HfZrTaS6, sheet
functional: DFT (PBE)
E_vac − EF: 5.2 eV